DFT results

Q: What does r²SCAN+rVV10 give for SiMe2Cl2 adsorbed on α-cristobalite SiO2(101) with 4.9 single silanols per nm² (coverage 0.61 per nm², intact) (remark: this method missed its lab check)?
A: The adsorption energy, negative when adsorption is favourable is -0.53 eV.

Q: What does r²SCAN-D4//ωB97X-D3(BJ) give for the gas-phase dissociative ionization e⁻ + HfCp → Hf⁺ + Cp + 2 e⁻ (remark: not checked against measurements; an atom's spin-orbit lowering may be too small)?
A: The thermochemical threshold at 0 K is 10.80 eV.

Task: estimate the RPBE + a wind-force scattering model result for the jump of one host Al atom into a neighboring Al vacancy in Al$_2$Ti [Cmmm] (2.88 Å jump with fractional vector 0, -0.17, 0.5, from the 2b Al site to the 4j Al site, with the a axis shorter than b) (remark: the same calculation in r2SCAN missed its lab check; the scattering model may not suit this case; its sign is often wrong in transition metals).
Answer: K (= Z*$_w$·ρ, j ∥ jump direction, negative along the electron flow) -56 μΩ-cm

Q: What does DD-RSH-CAM give for Bi on Zn's site in Zn2SnO4 [P4122] (on the 4c site with 4 O neighbours at a mean 1.99 Å) (remark: a further charge may be stable)?
A: The lowest stable charge state q is 0.00 e.

Q: What does LC-ωPBE-D3(BJ)/SMD//B3LYP-D4 give for the aqueous cleavage of the Si-F bond of Si(OSiH3)2(OH)-F (a cluster model of fluorinated SiO2) by OH⁻ (3 further explicit waters, etchant at 1 mol/L, associative path) (remark: this method missed its lab check; the change with temperature is unreliable)?
A: The log10(k$_{Eyring}$/s⁻¹) per bond at 80 °C with 1 mol/L etchant is 2.9.

Q: What does ωB97X-D3(BJ) give for the reactant complex of the gas-phase oxidative addition MoCp(CO)(NO) + CH3CH2I → Mo(C2H5)CpI(CO)(NO) (singlet)?
A: The C-I bond length (bond that breaks during the reaction) is 2.14 Å, the C-I Mayer bond order (bond broken by the reaction) is 0.98, the Mo-C bond distance (bond that forms during the reaction) is 3.88 Å, the Mayer bond order (MBO) of the Mo–C bond created during the reaction is 0.00, the Mo-I bond distance (bond that forms during the reaction) is 2.70 Å and the Mayer bond order (MBO) of the Mo–I bond created during the reaction is 0.64.

Task: estimate the TASK on r²SCAN geometries result for Si$_3$Ge in the P-4m2 structure with 4.17% Sb occupancy of the Si sublattice (1.5×10²¹ cm⁻³) (ordered alloy, periodic array of neutral dopants, site beside 2 Si and 2 Ge, at the undoped r2SCAN lattice, site symmetry mm2, no spin-orbit coupling) (remark: not checked against measurements).
Answer: computed E$_C$ − E$_V$ of the undoped host 0.756 eV

Q: What does HSE06 give for H_i in a-In-Ga-Zn-O (In:Ga:Zn = 2:2:1) (mean over 3 sites with 1 Ga + 1 Zn around the site) (remark: a learned potential made the glass; not checked against measurements; in r2SCAN it would probably ionise first at some sites)?
A: The smallest activation energy for an elementary H jump between metal cations, charge state -1 is 0.62 eV.

Q: What does r²SCAN with semicore states give for an O atom (bonded to 1 In and 2 Ga at 1.86 to 2.21 Å) in amorphous InGaZnO4 (defect-free, quenched sample 1) (remark: such values missed their lab check; a learned potential made the glass)?
A: The ¹⁷O quadrupolar coupling constant C_Q is 4.87 MHz.

Task: estimate the HSE06 at r²SCAN's lattice result for a phosphorus substitutional on gallium (P$_{\mathrm{Ga}}$) in β-Ga$_2$O$_3$ [C2/m] (charge +2, at a 4-fold site of Ga, Cs symmetry, local vibrational mode: the 3rd highest of 4) (remark: its lab check passed, but had no case like this).
Answer: harm. freq. 980 cm^-1

Task: estimate the r²SCAN-D4//ωB97X-D3(BJ) result for the gas-phase dissociation ZnEt(SMe) → Zn(SMe) + C2H5 (remark: not checked against measurements).
Answer: BDE(0 K) 2.60 eV

Task: estimate the r²SCAN+rVV10 result for SiHMe3 adsorbed on TiN(111), with a full layer of NH in the places of the next N (coverage 1.08 per nm², intact) (remark: not checked against measurements; an idealized termination).
Answer: adsorption energy, negative when adsorption is favourable -0.45 eV

Q: What does r²SCAN+rVV10 give for a freestanding (100)-oriented monoclinic HfO$_2$ (P21/c) thin film with a thickness of 6 cation layers (with 1 HF taken up on each face per 27 Å² cell) (remark: not checked against measurements)?
A: The effective CN in cation plane 1, numbered from the surface inward and averaged over both faces is 5.8, the effective CN in cation plane 2, numbered from the surface inward and averaged over both faces is 6.7 and the effective CN in cation plane 3, numbered from the surface inward and averaged over both faces is 6.8.

Q: What does transition-state theory on r²SCAN+rVV10 give for the etch step *Ni + *Cl → NiCl(g) (the Ni is an adatom, and takes Cl from the terrace) on NiAl(110), terrace coverage 1.1 Cl/nm² (0.92 nm² cell) (remark: not checked against measurements; another form of the site takes a further ligand with no barrier; the products lie above the transition state)?
A: The log10 of the first-order rate constant k (s⁻¹) for crossing the barrier at 25 °C is 11.9.

Q: What does optB88-vdW//rev-vdW-DF2 give for the formation of H* and Si* from SiH* on a CoSi(100) slab whose termination exposes both Co and Si atoms (remark: not checked against measurements)?
A: The reaction energy with each species adsorbed separately is -0.04 eV.

Task: estimate the r²SCAN-D4//ωB97X-D3(BJ) result for gaseous HfCl3(OCH2CF3) (name: trichloro(2,2,2-trifluoroethoxo)hafnium) (remark: not checked against measurements).
Answer: first vertical ionization energy 10.73 eV, adiabatic IP (cation undergoes rearrangement) 10.42 eV, vertical electron affinity 0.21 eV, EA_ad 0.93 eV and vertical detachment energy of the anion 2.49 eV